According to GGA-PBEsol, Ta4GeSiN2 [No. 187] (remark: without LO-TO splitting) has a highest phonon wavenumber at q = 0 (without LO–TO splitting) of 537 cm-1.

According to r2SCAN meta-GGA, AgCuIn2Te4 [No. 82] (pressurized to 3 GPa) (remark: without LO-TO splitting) has a highest phonon wavenumber at q = 0 (without LO–TO splitting) of 187 cm-1.

According to HSE06 hybrid DFT, Au2TiAl [No. 225] (constrained to the Zr2TiAl lattice) (remark: without LO-TO splitting) has a highest phonon wavenumber at q = 0 (without LO–TO splitting) of 113 cm-1.

At the SG4 level, NaLi2P [No. 160] (remark: without LO-TO splitting) shows a highest phonon wavenumber at q = 0 (without LO–TO splitting) of 478 cm-1.

According to r2SCAN meta-GGA, MgAg2GeO4 [No. 82] (remark: without LO-TO splitting) has a highest phonon wavenumber at q = 0 (without LO–TO splitting) of 770 cm-1.

According to HSE06 hybrid DFT, SrBiAsO6 [P312] (+2.4% biaxial strain in the (0001) plane) (remark: without LO-TO splitting) has a highest phonon wavenumber at q = 0 (without LO–TO splitting) of 668 cm-1.

According to GGA-PBEsol, IrAsTe [No. 29] (remark: without LO-TO splitting) has a highest phonon wavenumber at q = 0 (without LO–TO splitting) of 257 cm-1.

At the rVV10 level, TiSnPtS6 [No. 156] (constrained to the HfSnPtS6 lattice) (remark: without LO-TO splitting) shows a highest phonon wavenumber at q = 0 (without LO–TO splitting) of 336 cm-1.

At the r2SCAN meta-GGA level, CaMg5Sb4 [No. 164] (remark: without LO-TO splitting) shows a highest phonon wavenumber at q = 0 (without LO–TO splitting) of 255 cm-1.

According to r2SCAN meta-GGA, RbPBr6 [No. 12] (remark: without LO-TO splitting) has a highest phonon wavenumber at q = 0 (without LO–TO splitting) of 351 cm-1.

At the PET-OMat-S (machine-learned potential) level, AgBiS [No. 62] (remark: without LO-TO splitting) shows a highest phonon wavenumber at q = 0 (without LO–TO splitting) of 295 cm-1.

At the r2SCAN meta-GGA level, Sr2TiRuO6 [I4/m] (at 10 GPa) (remark: without LO-TO splitting) shows a highest phonon wavenumber at q = 0 (without LO–TO splitting) of 865 cm-1.

At the GGA-PBEsol level, NaAg2ScCl6 [No. 148] (+1% [1-100] uniaxial strain) (remark: without LO-TO splitting) shows a highest phonon wavenumber at q = 0 (without LO–TO splitting) of 280 cm-1.

At the SevenNet-0 (machine-learned potential) level, PdCo8 [No. 139] (under biaxial strain of +1% in the (001) plane) (remark: without LO-TO splitting) shows a highest phonon wavenumber at q = 0 (without LO–TO splitting) of 260 cm-1.

At the r2SCAN meta-GGA level, Ta2PdSi2 [Immm] (on the lattice of Zr2PdSi2) (remark: without LO-TO splitting) shows a highest phonon wavenumber at q = 0 (without LO–TO splitting) of 430 cm-1.

At the rVV10 level, NbOClBr2 [No. 5] (-0.8% [100] uniaxial strain) (remark: without LO-TO splitting) shows a highest phonon wavenumber at q = 0 (without LO–TO splitting) of 596 cm-1.